{"formula": "Sr3Sc4O9", "sg": "R3", "xc": "r2SCAN, at 0 K, by one route", "Psp [μC cm⁻²]": 6.8}
{"formula": "rhombohedral WMg₃O₆", "sg": "R3", "xc": "r2SCAN, at 0 K, by one route", "Psp [μC cm⁻²]": 75.9}